Crystal; System; Functional; Remark; CN_eff (cation layer 1 from the higher-E_vac side); CN_eff (cation layer 2 from the higher-E_vac side); CN_eff (cation layer 3 from the higher-E_vac side); CN_eff (cation layer 4 from the higher-E_vac side); CN_eff (cation layer 5 from the higher-E_vac side)
a free-standing (211) film of 5 cation layers cut from antipolar orthorhombic (Pbca) Hf0.5Zr0.5O2; indexed on a 10.0 × 5.2 × 5.1 Å cell, Hf and Zr in alternate planes, in-plane lattice relaxed, with areas as cut, bare; r2SCAN+rVV10; not checked against measurements; 5.8; 6.8; 6.8; 6.8; 5.7